Calculated properties

Within r2SCAN meta-GGA, GaHfLiNi [F-43m] is found to have a V/N of 13.7 Å3/atom.
AuCrInTe<sub>3</sub> [Cmcm] was studied in r2SCAN+rVV10, where its V/N equals 26.1 Å3/atom.
Within r2SCAN meta-GGA, Pd<sub>2</sub>RuY<sub>3</sub> [P4/mmm] is found to have a V/N of 20.7 Å3/atom.
GdO<sub>9</sub>Sb<sub>3</sub> [P2<sub>1</sub>/m] was studied in r2SCAN meta-GGA, where its V/N equals 12.4 Å3/atom.
Within r2SCAN+rVV10, Au<sub>3</sub>K<sub>2</sub>RbSb<sub>2</sub> [R-3m] is found to have a V/N of 30.1 Å3/atom.
CuRh<sub>2</sub>Sc<sub>4</sub> [R-3m] was studied in r2SCAN meta-GGA, where its V/N equals 18.6 Å3/atom.
Within r2SCAN+rVV10, C6H6NO8PrS [P-1] is found to have a V/N of 10.4 Å3/atom.
Within r2SCAN+rVV10, Br<sub>6</sub>Cu<sub>2</sub>Te [R-3] is found to have a V/N of 27.7 Å3/atom.
As<sub>2</sub>CaTi [R-3m] was studied in r2SCAN meta-GGA, where its V/N equals 21.2 Å3/atom.
Fr2TlMo3F12 [R-3m] was studied in r2SCAN+U, where its V/N equals 19.4 Å3/atom.
Within r2SCAN meta-GGA, HfZr2Co2Pd2As4 [Pm] is found to have a V/N of 17.0 Å3/atom.
Sc4Ag3In2 [C2/m] was studied in r2SCAN meta-GGA, where its V/N equals 20.5 Å3/atom.